Simulation summary

Compound; Case; Method; Remark; Result
intermediate in the aqueous cleavage of the B-F bond of [B(OH)2F-F]⁻ by acid hydrolysis with H3O⁺; "3 further explicit waters, etchant at 1 mol/L, dissociative path; at this point: with the bond broken and nothing in its place"; ωB97M-V/SMD//B3LYP-D4; -; "net atomic charge of the boron centre from intrinsic atomic orbitals 1.06 e; partial charge on the leaving fluorine from intrinsic atomic orbital analysis -0.59 e"
intermediate in the aqueous cleavage of the B-O bond of [B(OH)F2-OSiH3]⁻ (a cluster model of borosilicate glass) by F⁻; "3 further explicit waters, etchant at 1 mol/L, dissociative path; at this point: with the bond broken and nothing in its place"; ωB97M-V/SMD//B3LYP-D4; continuum solvation is poor at so high a charge; "net atomic charge of the boron centre from intrinsic atomic orbitals 1.12 e; partial charge on the leaving oxygen from intrinsic atomic orbital analysis -1.11 e"
intermediate in the aqueous cleavage of the B-O bond of [B(OH)2F-OSiH3]⁻ (a cluster model of borosilicate glass) by acid hydrolysis with H3O⁺; "3 further explicit waters, etchant at 1 mol/L, dissociative path; at this point: with the bond broken and nothing in its place"; ωB97M-V/SMD//B3LYP-D4; -; "net atomic charge of the boron centre from intrinsic atomic orbitals 1.04 e; partial charge on the leaving oxygen from intrinsic atomic orbital analysis -0.91 e"
second transition state in the aqueous cleavage of the B-O bond of [B(OH)3-OSiH3]⁻ (a cluster model of borosilicate glass) by water (helped by H3PO4); "3 further explicit waters, etchant at 1 mol/L, dissociative path; at this point: B-O forms"; ωB97M-V/SMD//B3LYP-D4; -; "net atomic charge of the boron centre from intrinsic atomic orbitals 0.93 e; partial charge on the leaving oxygen from intrinsic atomic orbital analysis -0.91 e; WBI(B–O, forming) 0.28"